Simulation summary

1. Cs2Hg3Te4 (Ibam, No. 72): r2SCAN+rVV10 V/N 38.3 Å3/atom